Calculated properties

According to HSE06 on r²SCAN geometries, an In atom (bonded to 5 O; to 6 O without the defect; 2.46 Å from the defect) at an O vacancy holding one H (charge +1; as H on metal; the missing O was bonded to 4 In; nearest metals In at 2.3 Å, In at 2.4 Å, In at 2.5 Å, In at 2.5 Å and In at 3.0 Å) in amorphous-phase In₂O₃ (remark: such values missed their lab check, which had only other elements; a learned potential made the glass; the sign means little, as η is near 1) has a QCC C_Q for In-115 of -288 MHz.